Simulation summary

When a vacancy–germanium defect pair (V_N–Ge_Al) in w-aluminum nitride (charge 0) is calculated with DFT (r2SCAN) (remark: such values missed their lab check), the initial-state N 1s BE shift vs. the perfect crystal (avg. of 3 atoms, 2.5 Å from defect center) is 0.27 eV and the initial-state N 1s BE shift vs. the perfect crystal (avg. of 6 atoms, 3.2 Å from defect center) is 0.21 eV. We ran DFT (r2SCAN) on a carbon–carbon defect pair (C_Si–C_N) in β-silicon nitride (P63/m) (charge -3, on the N site with 3 Si at 1.73 to 1.74 Å) (remark: such values missed their lab check) and found that its N 1s EB(defective) − EB(pristine) in the initial-state picture for an atom 3.5 Å from the defect centre is -1.13 eV, its N 1s EB(defective) − EB(pristine) in the initial-state picture for an atom 3.7 Å from the defect centre is -1.08 eV and its N 1s EB(defective) − EB(pristine) in the initial-state picture for an atom 4.4 Å from the defect centre is -2.14 eV. We ran DFT (r2SCAN) on an oxygen–magnesium defect pair (O_N–Mg_Ga) in wurtzite gallium nitride (P63mc) (charge 0) (remark: such values missed their lab check) and found that its initial-state N 1s BE shift vs. the perfect crystal (avg. of 2 atoms, 2.5 Å from defect center) is -0.74 eV, its N 1s EB(defective) − EB(pristine) in the initial-state picture for an atom 2.6 Å from the defect centre is -0.77 eV, its initial-state N 1s BE shift vs. the perfect crystal (avg. of 2 atoms, 3.3 Å from defect center) is 0.15 eV, its initial-state N 1s BE shift vs. the perfect crystal (avg. of 2 atoms, 3.7 Å from defect center) is 0.18 eV and its initial-state N 1s BE shift vs. the perfect crystal (avg. of 2 atoms, 4.0 Å from defect center) is 0.16 eV. We ran DFT (r2SCAN) on a vacancy–fluorine defect pair (V_N–F_O) in sinoite (disilicon dinitride oxide) (charge -2) (remark: such values missed their lab check) and found that its N 1s EB(defective) − EB(pristine) in the initial-state picture for an atom 2.1 Å from the defect centre is -1.22 eV, its N 1s EB(defective) − EB(pristine) in the initial-state picture for an atom 2.2 Å from the defect centre is -2.03 eV, its N 1s EB(defective) − EB(pristine) in the initial-state picture for an atom 3.1 Å from the defect centre is -1.55 eV, its O 1s EB(defective) − EB(pristine) in the initial-state picture for an atom 3.1 Å from the defect centre is -1.50 eV, its N 1s EB(defective) − EB(pristine) in the initial-state picture for an atom 3.3 Å from the defect centre is -1.45 eV and its N 1s EB(defective) − EB(pristine) in the initial-state picture for an atom 3.4 Å from the defect centre is -1.20 eV. When a vacancy–carbon defect pair (V_N–C_N) in cubic BN (boron nitride) (F-43m) (charge +2) is calculated with DFT (r2SCAN) (remark: such values missed their lab check), the N 1s EB(defective) − EB(pristine) in the initial-state picture for an atom 2.2 Å from the defect centre is 1.39 eV, the initial-state N 1s BE shift vs. the perfect crystal (avg. of 2 atoms, 2.8 Å from defect center) is 1.69 eV, the initial-state N 1s BE shift vs. the perfect crystal (avg. of 4 atoms, 3.3 Å from defect center) is 1.72 eV and the N 1s EB(defective) − EB(pristine) in the initial-state picture for an atom 3.8 Å from the defect centre is 1.76 eV.